Simulation summary

bare Pt(111), inhibitor layer of acetic acid (bound by AcOH → C2H3O2* + ½ H2), 1.67 nm² cell
functional: rev-vdW-DF2//r2SCAN+rVV10
remark: r2SCAN+rVV10 missed its lab check on layers' densities and losses
reaction energy per added molecule from 4.8 to 6 per nm²: -0.29 eV
reaction energy per added molecule from 6 to 6.6 per nm²: -0.21 eV
reaction energy per added molecule from 6.6 to 7.2 per nm²: 0.02 eV
reaction energy per added molecule from 7.2 to 7.8 per nm²: 1.63 eV

AlN glass, one Ar atom, lowest-energy site in one cell, centered 1.45 Å from the nearest atom of the pristine glass, shortest contact Ar–Al 2.47 Å
functional: r2SCAN+rVV10
remark: not checked against measurements; a learned potential made the glass; bonds of the glass change; counted from a lower form of the glass
energy of solution from the gas phase (negative if energetically favourable): 2.74 eV
solution-energy zero-point correction ΔE_ZPE: 0.04 eV

zinc-blende aluminum monophosphide, B atom occupying a P lattice site (B(P)), defect charge of -2
functional: r2SCAN
B off-centering distance d_off: 0.00 Å

Si0.5Ge0.5(100)-(2×1), with one F on each dimer atom, etch step (*Si)2GeF2 + H(g) → (*Si)GeHF2 + *Si• (H• breaking the Ge-Si back bond, from the Ge side; once the site has reacted with 1 F2), 1.22 nm² cell, Ge site starting with 1.72 and 1.77 Å bonds to F and 2.39 and 2.40 Å bonds to Si
functional: rev-vdW-DF2//r2SCAN+rVV10
remark: not checked against measurements; one random arrangement of the alloy
ΔE_rxn (separated reactants → product): -1.29 eV

monoclinic HfO2 (P21/c), C on Hf's site, neutral, C relaxed off the site, like an interstitial beside a vacancy, 1e20 defects/cm³, axes a < b < c
functional: HSE06 (partly with r2SCAN force constants) + T-matrix and Boltzmann transport
remark: the same calculation in r2SCAN missed its lab check; the host's anharmonic force constants fit less well than usual
lattice thermal conductivity along the a axis at 300 K: 9.70 W/mK
κph (∥ b, T = 300 K): 10.0 W/mK
κ_lat normal to the ab plane at 300 K: 8.50 W/mK

In-doped wurtzite AlN with In on 16.7% of cation sites, confined to alternate (0001) planes, fully relaxed Al40In8N48 supercell, single-domain
functional: r2SCAN
remark: not checked against measurements
elastic constant C11: 360 GPa
elastic constant C12: 131 GPa
elastic constant C13: 103 GPa
elastic constant C33: 365 GPa
elastic constant C44: 103 GPa

the reaction Ir(CH2CHCH2)(CO)* → Ir(CH2CHCH2)* + CO* on Ir(211)
functional: RPBE//rev-vdW-DF2
remark: this method puts whole depositions too far uphill
ΔEr (each adsorbed species calculated separately): -0.40 eV

molybdenum (Im-3m), free-standing [111] NW (diameter 0.86 nm), periodic cell containing 10 atoms
functional: r2SCAN
remark: magnetic here, unlike the bulk, perhaps spuriously; functionals differ widely on its moments; another spin state competes
DOS at EF: 0.980 states/(eV atom)